crystal & case & theory & remark & result \\
\hline
La/Ta co-substituted Pca2₁ ZrO2 (La on 3.12% of cation sites, Ta on 3.12% of cation sites) & zero stress, single Zr30LaTaO64 SQS, homogeneous polarization switching via Pbcm, O ions crossing the cation planes & DFT-r2SCAN & not checked against measurements & switching barrier 139.0 meV per formula unit; energy of the reversed state relative to the start, with the dopants left in place 0.3 meV per formula unit; spontaneous polarization (half the charge switched along c) 68.4 μC/cm² \\
polar orthorhombic (Pca21) ZrO2 with Ce on 6.25% of the cation sites, with the dopants filling adjacent cation planes in turn, normal to the polar phase's b axis & stress-free, Zr30Ce2O64 cell, lowest unconstrained path found for polarization reversal in 32 formula units & DFT-r2SCAN & not checked against measurements; its saddle is one of uniform reversal & switching barrier 31.4 meV per formula unit \\
wurtzite Al0.67Sc0.33N doped with 8.33% Gd on the cation sites & zero stress, one Al28Sc16Gd4N48 SQS supercell, best unconstrained minimum-energy path found for switching 48 f.u. & DFT-PBEsol & not checked against measurements & switching barrier 56.9 meV per formula unit \\
wurtzite GaN doped with 4.17% B on the cation sites & zero stress, one Ga46B2N48 SQS supercell, coherent switching path through the planar layered-hexagonal structure & HSE06 on r2SCAN+rVV10 geometries & not checked against measurements & switching barrier 469.0 meV per formula unit \\
O-deficient orthorhombic Pca2_1 HfO2 with uncompensated vacancies on 6.25% of the O sites & zero stress, Hf32O60 supercell, lowest-energy unconstrained polarization switching path found for 32 formula units & r2SCAN+rVV10 & not checked against measurements; may be too low; a path that begins at a vacancy wasn't tried & switching barrier 50.2 meV per formula unit \\
polar orthorhombic (Pca21) ZrO2 with Bi on 6.25% of the cation sites and compensating vacancies on 1.56% of the O sites & stress-free, one quasi-random Zr30Bi2O63 cell, uniform polarization reversal with the polar and spacer layers swapping roles & DFT-PBEsol & not checked against measurements & switching barrier 38.9 meV per formula unit; energy of the reversed state relative to the start, with the dopants left in place 24.6 meV per formula unit; spontaneous polarization (half the charge switched along c) 47.2 μC/cm² \\
wurtzite AlN & (0001) film at +1% biaxial strain, lowest unconstrained path found for polarization reversal in 48 formula units & r2SCAN+rVV10 & not checked against measurements & switching barrier 91.8 meV per formula unit \\
Mg-substituted polar orthorhombic HfO2 with Mg on 3.12% of cation sites and 1.56% of the O sites vacant to compensate it & +1% biaxially strained (111) film, disorder represented by a single Hf31MgO63 SQS, concerted polarization flip via Pbcm as the oxygens pass between cations from one side of their plane to the other & DFT-PBEsol & not checked against measurements & switching barrier 164.6 meV per formula unit; energy of the reversed state relative to the start, with the dopants left in place -0.7 meV per formula unit; spontaneous polarization (half the charge switched along c) 67.8 μC/cm² \\
HfO2 in the polar orthorhombic Pca2_1 structure with Y replacing 12.5% and Ge replacing 6.25% of the cations, charge-balanced by vacancies on 3.12% of the O sites & mechanically free, single SQS configuration Hf26Y4Ge2O62, uniform polarization flip, spacer layers turn polar and polar layers turn into spacers & DFT (LDA) & not checked against measurements & switching barrier 35.8 meV per formula unit; energy of the reversed state relative to the start, with the dopants left in place 22.1 meV per formula unit; spontaneous polarization (half the charge switched along c) 43.2 μC/cm² \\
polar orthorhombic (Pca21) HfO2 with Ti on 18.8% of the cation sites & stress-free, one quasi-random Hf26Ti6O64 cell, uniform polarization reversal with the polar and spacer layers swapping roles & DFT (LDA) & not checked against measurements & switching barrier 79.8 meV per formula unit; energy of the reversed state relative to the start, with the dopants left in place -1.8 meV per formula unit; spontaneous polarization (half the charge switched along c) 58.6 μC/cm² \\
wurtzite AlN doped with 16.7% Y on the cation sites & zero stress, one Al40Y8N48 SQS supercell, coherent switching path through the planar layered-hexagonal structure & HSE06 on r2SCAN+rVV10 geometries & not checked against measurements & switching barrier 230.1 meV per formula unit \\
polar orthorhombic (Pca21) HfO2 with Nb on 12.5% of the cation sites and N on 6.25% of the anion sites & stress-free, one quasi-random Hf28Nb4O60N4 cell, uniform polarization reversal with oxygen crossing the cation planes, through Pbcm & DFT (LDA) & not checked against measurements & switching barrier 153.1 meV per formula unit; energy of the reversed state relative to the start, with the dopants left in place 10.6 meV per formula unit; spontaneous polarization (half the charge switched along c) 66.7 μC/cm² \\
Ca-substituted polar orthorhombic HfO2 with Ca on 3.12% of cation sites and 1.56% of the O sites vacant to compensate it & film orientation (001), 0% biaxial strain, single quasi-random Hf31CaO63 supercell, lowest unconstrained path located for switching 32 formula units & r2SCAN+rVV10 & not checked against measurements; the path passes a structure below both polar states & switching barrier 35.8 meV per formula unit \\
Mg-substituted polar orthorhombic Hf0.5Zr0.5O2 with Mg on 3.12% of cation sites and 1.56% of the O sites vacant to compensate it & film orientation (111), +2% biaxial strain, single quasi-random Zr16Hf15MgO63 supercell, lowest unconstrained path located for switching 32 formula units & r2SCAN+rVV10 & not checked against measurements; the saddle is unconfirmed & switching barrier 21.9 meV per formula unit \\
Sc-substituted polar orthorhombic Hf0.5Zr0.5O2 with Sc on 6.25% of cation sites and 1.56% of the O sites vacant to compensate it & -3% biaxially strained (001) film, disorder represented by a single Hf15Zr15Sc2O63 SQS, concerted polarization flip via Pbcm as the oxygens pass between cations from one side of their plane to the other & DFT-PBEsol & not checked against measurements & switching barrier 105.5 meV per formula unit; energy of the reversed state relative to the start, with the dopants left in place 2.2 meV per formula unit; spontaneous polarization (half the charge switched along c) 65.5 μC/cm² \\
wurtzite AlN doped with 8.33% Dy on the cation sites & zero stress, one Al44Dy4N48 SQS supercell, best unconstrained minimum-energy path found for switching 48 f.u. & HSE06 on r2SCAN+rVV10 geometries & not checked against measurements & switching barrier 69.3 meV per formula unit \\
polar orthorhombic (Pca21) Hf0.5Zr0.5O2 with Ce on 3.12% of the cation sites & stress-free, one quasi-random Zr16Hf15CeO64 cell, uniform polarization reversal through the tetragonal structure & DFT (LDA) & not checked against measurements & switching barrier 48.8 meV per formula unit; energy of the reversed state relative to the start, with the dopants left in place 0.1 meV per formula unit; spontaneous polarization (half the charge switched along c) 55.2 μC/cm² \\
polar orthorhombic (Pca21) Hf0.5Zr0.5O2 with Al on 6.25% of the cation sites, compensating vacancies on 1.56% of the O sites and uncompensated vacancies on 1.56% of the O sites & stress-free, one quasi-random Hf15Zr15Al2O62 cell, uniform polarization reversal with oxygen crossing the cation planes, through Pbcm & HSE06 on r2SCAN+rVV10 geometries & not checked against measurements & switching barrier 170.9 meV per formula unit \\
Hf0.5Zr0.5O2 in the polar orthorhombic Pca2_1 structure with La replacing 6.25% and Ge replacing 3.12% of the cations, charge-balanced by vacancies on 1.56% of the O sites & zero stress, one Zr15Hf14La2GeO63 SQS supercell, best unconstrained minimum-energy path found for switching 32 f.u. & DFT-r2SCAN & not checked against measurements & switching barrier 24.1 meV per formula unit \\
polar orthorhombic (Pca21) HfO2 with Al on 3.12% of the cation sites and Nb on 3.12% of the cation sites & stress-free, one quasi-random Hf30AlNbO64 cell, lowest unconstrained path found for polarization reversal in 32 formula units & DFT (LDA) & not checked against measurements & switching barrier 56.5 meV per formula unit \\
Gd-substituted polar orthorhombic Hf0.5Zr0.5O2 with Gd on 6.25% of cation sites and 1.56% of the O sites vacant to compensate it & -2% biaxially strained (001) film, disorder represented by a single Hf15Zr15Gd2O63 SQS, concerted polarization flip via Pbcm as the oxygens pass between cations from one side of their plane to the other & r2SCAN+rVV10 & not checked against measurements & switching barrier 132.7 meV per formula unit; energy of the reversed state relative to the start, with the dopants left in place 2.9 meV per formula unit; spontaneous polarization (half the charge switched along c) 65.2 μC/cm² \\
polar orthorhombic (Pca21) Hf0.5Zr0.5O2 & film orientation (001), -1% biaxial strain, single quasi-random Hf16Zr16O64 supercell, lowest unconstrained path located for switching 32 formula units & r2SCAN+rVV10 & not checked against measurements & switching barrier 33.2 meV per formula unit \\
wurtzite AlN with Ca on 8.33% of the cation sites and Ge on 8.33% of the cation sites & stress-free, one quasi-random Al40Ca4Ge4N48 cell, uniform polarization reversal through the layered hexagonal structure & DFT-PBEsol & not checked against measurements & switching barrier 212.3 meV per formula unit; energy of the reversed state relative to the start, with the dopants left in place 3.7 meV per formula unit; spontaneous polarization (half the charge switched along c) 130.7 μC/cm² \\
polar orthorhombic (Pca21) Hf0.5Zr0.5O2 with La on 6.25% of the cation sites and compensating vacancies on 1.56% of the O sites & (111) film at +1% biaxial strain, one quasi-random Hf15Zr15La2O63 cell, uniform polarization reversal through the tetragonal structure & DFT-PBEsol & not checked against measurements; the tetragonal structure is no minimum here, so the path may pass by others & switching barrier 53.6 meV per formula unit; energy of the reversed state relative to the start, with the dopants left in place 34.6 meV per formula unit; spontaneous polarization (half the charge switched along c) 45.6 μC/cm² \\
Gd-substituted polar orthorhombic ZrO2 with Gd on 6.25% of cation sites and 1.56% of the O sites vacant to compensate it & film orientation (111), -1% biaxial strain, single quasi-random Zr30Gd2O63 supercell, lowest unconstrained path located for switching 32 formula units & HSE06 on r2SCAN+rVV10 geometries & not checked against measurements & switching barrier 16.2 meV per formula unit \\
wurtzite Al0.67Sc0.33N doped with O (12.5% of anion sites), charge-compensated by cation vacancies (4.17% of cation sites) & zero stress, one Al30Sc16N42O6 SQS supercell, best unconstrained minimum-energy path found for switching 48 f.u. & DFT-PBEsol & not checked against measurements & switching barrier 63.8 meV per formula unit \\
wurtzite AlN with B on 16.7% of the cation sites & (0001) film at +3% biaxial strain, one quasi-random Al40B8N48 cell, lowest unconstrained path found for polarization reversal in 48 formula units & DFT-PBEsol & not checked against measurements & switching barrier 66.3 meV per formula unit \\
wurtzite Al0.67Sc0.33N doped with 8.33% Y on the cation sites & film orientation (0001), biaxial strain +2%, one Al28Sc16Y4N48 SQS, switching path: uniform, via layered hexagonal & DFT (LDA) & not checked against measurements & switching barrier 75.2 meV per formula unit; energy of the reversed state relative to the start, with the dopants left in place 3.7 meV per formula unit \\
polar orthorhombic (Pca21) HfO2 with Nb on 3.12% of the cation sites and N on 1.56% of the anion sites & stress-free, one quasi-random Hf31NbO63N cell, uniform polarization reversal with the polar and spacer layers swapping roles & r2SCAN+rVV10 & not checked against measurements; another path to the same state is lower & switching barrier 87.0 meV per formula unit \\
wurtzite Al0.67Sc0.33N with Be on 12.5% of the cation sites and compensating vacancies on 4.17% of the N sites & stress-free, one quasi-random Al26Sc16Be6N46 cell, lowest unconstrained path found for polarization reversal in 48 formula units & DFT-PBEsol & not checked against measurements & switching barrier 41.0 meV per formula unit \\
wurtzite Al0.75Sc0.25N doped with 16.7% Ga on the cation sites & film orientation (0001), 0% biaxial strain, single quasi-random Al28Sc12Ga8N48 supercell, lowest unconstrained path located for switching 48 formula units & DFT-r2SCAN & not checked against measurements & switching barrier 77.0 meV per formula unit \\
polar orthorhombic (Pca21) HfO2 & (111)-oriented film under +1% epitaxial (biaxial) strain, coherent switching in which polar and spacer layers interchange & DFT-r2SCAN & not checked against measurements & switching barrier 56.8 meV per formula unit; spontaneous polarization (half the charge switched along c) 49.6 μC/cm² \\